r²SCAN+rVV10 run on amorphous SiO2 with a surface OH concentration of 4.1 per nm², reaction O-SiHMe(OEt)* + H2O → O-SiHMe(OH)* + EtOH (co-reactant's ligand exchange; following O-H* + SiHMe(OEt)2 → O-SiHMe(OEt)* + EtOH; the grafted Si is bonded to one O of the surface), 1.45 nm² simulation cell (remark: not checked against measurements; one patch of a glass that a learned potential made) finished: adsorption energy before reaction (negative if bound) = -0.50 eV, reaction energy (from the separated reactants to the separated products) = 0.25 eV, reaction energy (from the separated reactants to the separated products, at the best site found) = 0.20 eV, reaction energy (from the separated reactants to the adsorbed products, before desorption) = -0.20 eV, desorption energy of the gaseous product = 0.45 eV